Computed values

With LAK, we obtain for AgInB2C2 in P-3m1 a density of states N(E) averaged over approximately E_F ± 0.2 eV of 0.162 states/eV per atom.
With DFT-PBEsol, we obtain for ThFe2 in Fd-3m (at 12 GPa) a density of states N(E) averaged over approximately E_F ± 0.2 eV of 1.409 states/eV per atom, a spin polarization near E_F of -48.15 % and a maximum atom-resolved spin moment of 1.347 μ_B.
Calculations on TaSi3C4 in Cm (on the lattice of GeSi3C4) with DFT-r2SCAN yield a density of states N(E) averaged over approximately E_F ± 0.2 eV of 0.299 states/eV per atom.
Calculations on PdB (palladium boride) in Pnma with DFT-PBE yield a density of states N(E) averaged over approximately E_F ± 0.2 eV of 0.389 states/eV per atom.
Calculations on Ta3Nb2C5 in C2/m (-1.2% biaxial strain in the (001) plane) with SCAN yield a density of states N(E) averaged over approximately E_F ± 0.2 eV of 0.314 states/eV per atom.
Calculations on a 2D sheet of Sn2CrWTe6 (tin chromium tungsten telluride) with DFT-PBE yield a density of states N(E) averaged over approximately E_F ± 0.2 eV of 0.752 states/eV per atom, a spin polarization near E_F of -13.31 % and a maximum atom-resolved spin moment of 2.744 μ_B.
Calculations on ZrMoN2 in P-6m2 with DFT (LDA) yield a density of states N(E) averaged over approximately E_F ± 0.2 eV of 0.270 states/eV per atom and an average v_F of 2.491 10⁵ m/s.
Calculations on NbTiGe2Si2 in C2 with DFT-PBEsol yield a density of states N(E) averaged over approximately E_F ± 0.2 eV of 0.274 states/eV per atom.
With DFT-PBE, we obtain for rock salt NdS (ε_[001] = -2.4%, uniaxial) a density of states N(E) averaged over approximately E_F ± 0.2 eV of 1.729 states/eV per atom, an average v_F of 1.405 10⁵ m/s, a spin polarization near E_F of 83.22 %, a maximum atom-resolved spin moment of 3.332 μ_B, a strain energy of 7.778 meV atom⁻¹ and a uniaxial stress (+ tensile, − compressive) of -4.584 GPa.
With DFT-PBEsol, we obtain for GePbCSn in Pmm2 a density of states N(E) averaged over approximately E_F ± 0.2 eV of 0.334 states/eV per atom and an average v_F of 6.547 10⁵ m/s.
With DFT-PBE, we obtain for PdNi3Sn2Si2 (palladium nickel tin silicide) in Pm a density of states N(E) averaged over approximately E_F ± 0.2 eV of 0.426 states/eV per atom.
With DFT-PBEsol, we obtain for Zn3SeTe2 in P-3m1 (remark: doubtful) a density of states N(E) averaged over approximately E_F ± 0.2 eV of 0.404 states/eV per atom.
Calculations on VPtTe4 (vanadium platinum telluride) in P2/m (at 6 gigapascals) with DFT-PBE yield a density of states N(E) averaged over approximately E_F ± 0.2 eV of 0.543 states/eV per atom, a spin polarization near E_F of 44.22 % and a maximum atom-resolved spin moment of 1.806 μ_B.
Calculations on the Rh-Cu-Al compound RhCuAl2 in Fm-3m (shear strain of +3.38% between the [001] and [110] directions) with optB88-vdW yield a density of states N(E) averaged over approximately E_F ± 0.2 eV of 0.356 states/eV per atom, an average v_F of 8.467 10⁵ m/s, a strain energy of 4.028 meV atom⁻¹ and a shearing stress of 2.880 GPa.
Calculations on InBSb2 in R3m with DFT-PBE yield a density of states N(E) averaged over approximately E_F ± 0.2 eV of 0.210 states/eV per atom and an average v_F of 4.478 10⁵ m/s.
Calculations on Hg2SSe in R-3m with PW91 yield a density of states N(E) averaged over approximately E_F ± 0.2 eV of 0.425 states/eV per atom and an average v_F of 4.569 10⁵ m/s.
Calculations on BaHfAu4Al4 in P4mm with DFT-PBE yield a density of states N(E) averaged over approximately E_F ± 0.2 eV of 0.498 states/eV per atom.
Calculations on LuRu3C in Pm-3m (+2.4% biaxial strain in the (110) plane) with DFT (LDA) yield a density of states N(E) averaged over approximately E_F ± 0.2 eV of 0.776 states/eV per atom, a strain energy of 23.08 meV atom⁻¹ and an avg. in-plane stress (+ = tension) of 11.00 GPa.
Calculations on Ti4B3C in Pm (+0.8% biaxial strain in the (001) plane) with optB88-vdW yield a density of states N(E) averaged over approximately E_F ± 0.2 eV of 0.475 states/eV per atom.
Calculations on NbWTe4 (niobium tungsten telluride) in P-6m2 (ε_[11-20] = -3%, uniaxial) with rev-vdW-DF2 yield a density of states N(E) averaged over approximately E_F ± 0.2 eV of 0.613 states/eV per atom, a strain energy of 6.669 meV atom⁻¹ and a uniaxial stress (+ tensile, − compressive) of -2.547 GPa.
With rev-vdW-DF2, we obtain for GaP (gallium phosphide) in P63/mmc (at 3 gigapascals) a density of states N(E) averaged over approximately E_F ± 0.2 eV of 0.103 states/eV per atom.
With DFT-PBEsol, we obtain for TiHf2CN2 in Imm2 a density of states N(E) averaged over approximately E_F ± 0.2 eV of 0.312 states/eV per atom.
With RPBE, we obtain for LaPd3 in Pm-3m (on the lattice of ScPd3) a density of states N(E) averaged over approximately E_F ± 0.2 eV of 0.211 states/eV per atom and an average v_F of 8.128 10⁵ m/s.
Calculations on BaGe4 in I4/mmm with DFT-PBEsol yield a density of states N(E) averaged over approximately E_F ± 0.2 eV of 0.406 states/eV per atom and a m.p. of 864.0 K.